Calculated properties

- Pb$_6$Se$_5$Te in C2/m: GGA-PBEsol VRH shear modulus G 29.07 GPa, Hill Young's modulus E$_H$ 73.41 GPa, ν$_H$ 0.263, polycrystalline longitudinal sound velocity 3.288 km s⁻¹, transverse acoustic velocity v$_T$ in polycrystalline form 1.866 km s⁻¹
- LuScTa$_2$O$_8$ in C2, Lu$_{\mathrm{i}}$ (q = 0), 24-atom supercell, referenced to the pure elements: MACE-MPA-0 (machine-learned potential) ΔE$_f$ 2.3 eV
- Y$_2$GaTe in C2/c: r2SCAN+SOC electronic DOS in a window of about ±0.4 eV centered on the Fermi energy 0.544 states/eV per atom
- Rh$_3$Sn$_4$ in C2/m, (100) surface plane, 6.3 Å thick film: SCAN+rVV10 (remark: doubtful) electron work function 4.3 eV
- Ga$_7$P$_3$As$_4$ in R3, Hg$_{\mathrm{Ga}}$ (site 3 of 3), 1 in every 14 substituted: HSE (remark: doubtful: it includes the strain energy of another functional's geometry) energy of substitution 2.2 eV
- RuCo$_2$Rh$_3$Al$_6$ in Pmm2: HISS electronic DOS in a window of about ±0.4 eV centered on the Fermi energy 0.119 states/eV per atom
- InGaAlSb$_3$ in P3m1, F$_{\mathrm{i}}$ (q = 0), 36-atom simulation cell: GGA-PBEsol calculated E$_{gap}$ (HOMO-LUMO) 0.000 eV
- V2CrMn in Fm-3m, (110) surface, 6.1 Å film: LDA (remark: doubtful: it includes the strain energy of another functional's geometry) specific surface energy 3.7 J/m^2
- Tl$_2$Pd$_3$Se$_4$ in Fmmm, (001) surface plane, 12.0 Å thick film: LDA (remark: doubtful: it includes the strain energy of another functional's geometry) specific surface energy 0.2 J/m^2
- YScCSe in P6$_3$mc: r²SCAN electronic DOS in a window of about ±0.4 eV centered on the Fermi energy 0.055 states/eV per atom
- Hf$_2$Zr$_3$Se$_{10}$ in C2/m, freestanding sheet, 1 ML: r2SCAN+D3(BJ) conduction band minimum below the vacuum level 5.1 eV
- La$_2$Pt$_4$Al$_3$Si in P-4m2, Ni$_{\mathrm{Pt}}$ (site 1 of 3), 1 in every 16 substituted: HSE energy of substitution 1.6 eV
- Ca$_4$NiS$_6$ in R-3c: r²SCAN effective mass of electrons 0.40 m₀
- WMoGeSi$_3$ in Cmcm: r²SCAN heat of formation -0.3 eV per atom
- arsenopyrite-type IrN$_2$: HSE calculated electronic band gap 1.1 eV
- MnFe$_9$CoPt in P4mm: LDA electronic DOS in a window of about ±0.4 eV centered on the Fermi energy 1.136 states/eV per atom, spin polarization near the Fermi level 1.23 %, maximum atom-resolved spin moment 2.605 μB
- HfZr2CN2 in I4/mmm: AM05 electronic DOS in a window of about ±0.4 eV centered on the Fermi energy 0.254 states/eV per atom
- Bi$_3$Se$_4$ in R-3m: r2SCAN+D3(BJ) electronic DOS in a window of about ±0.4 eV centered on the Fermi energy 0.373 states/eV per atom
- La3FeGa3Ge2 in P-62m, (10-10) surface, 6.2 Å film: r²SCAN electronic DOS in a window of about ±0.2 eV centered on the Fermi energy 0.967 states/eV per atom
- In$_4$BiTe$_2$ in I4$_1$/amd, Cl$_{\mathrm{Te}}$, 1 in every 8 substituted: OFR2 calculated E$_{gap}$ (HOMO-LUMO) 0.000 eV
- RuRh$_2$Pd in R-3m: HSE (remark: doubtful: it includes the strain energy of another functional's geometry) heat of formation 0.0 eV per atom
- Mo3ReS6Se2 in Pmm2: rev-vdW-DF2 electronic DOS in a window of about ±0.4 eV centered on the Fermi energy 0.276 states/eV per atom
- Ni$_6$Zn$_8$Ga in R-3: SOGGA electronic DOS in a window of about ±0.4 eV centered on the Fermi energy 0.520 states/eV per atom
- β-MnB$_4$O$_7$, Sn$_{\mathrm{B}}$ (site 1 of 2), 1 in every 16 substituted: PBEsol+DMFT largest long-lived d-shell local moment in the paramagnetic state 4.887 μB, instantaneous d-shell moment (maximum over sites) 4.898 μB